Computed values

When the Ni(001)–VN(001) interface is calculated with r²SCAN+rVV10, the interlayer distance at the interface is 1.98 Å.
When the CdSe(10-10) [P63mc]/CaAgP(10-10) [P-62m] interface is calculated with r²SCAN+rVV10, the work of separation is 1.51 J/m^2, the minimum distance across the interface d_min is 2.50 Å and the potential step due to the interface dipole is 1.44 eV.
When Fm-3m LaS(100) on Pm-3m LaZn(100) is calculated with r²SCAN+rVV10, the work of separation is 1.43 J/m^2, the minimum distance across the interface d_min is 2.45 Å and the interfacial contact potential is -2.03 eV.
We ran r²SCAN+rVV10 on the BaNbO3(100) [Pm-3m]/HgPo(100) [Fm-3m] interface and found that its work of separation is 1.59 J/m^2, its minimum distance across the interface d_min is 3.28 Å and its interfacial contact potential is -2.52 eV.
We ran r²SCAN+rVV10 with HSE06 band edges on P2/c GdTaO4(001) on Pmc21 InGaN2(010) [wurtzite (10-10)] (remark: 4f levels left out) and found that its valence band lineup (film measured from the substrate) is -2.48 eV and its conduction band lineup (film measured from the substrate) is 1.53 eV.
We ran r²SCAN+rVV10 on Pm-3m LiTl(110) on P63/mcm Hf5Al3N(10-10) and found that its work of separation is 1.86 J/m^2, its minimum distance across the interface d_min is 2.64 Å and its interfacial contact potential is -1.10 eV.
When the Mo(110)–La2O3(0001) interface is calculated with r²SCAN+rVV10, the interlayer distance at the interface is 1.52 Å.
When the Rb2S3(010) [Cmc21]/SrTiO3(100) [Pm-3m] interface is calculated with r²SCAN+rVV10, the work of separation is 0.810 J/m^2, the minimum distance across the interface d_min is 2.64 Å and the potential step due to the interface dipole is -2.02 eV.